Crystal	System	Functional	Remark	Energy relative to the polar form [meV per 8-atom cell]
monolayer NbOCl2 in the NbOI2 structure	at +2% strain along the halogen-bridged axis with the other axis held, in a form with the cell's two metals shifted opposite ways, on the polar form's lattice	r2SCAN+rVV10	not checked against measurements	7.16